## Al<sub>2</sub>O<sub>3</sub> (0001) [R-3c] covered by RbO (011) [Immm]
r²SCAN+rVV10 results
interfacial work of separation: 1.29 J m⁻²
shortest nearest-neighbor distance across the interface: 1.78 angstrom
interface dipole (ID): -2.50 eV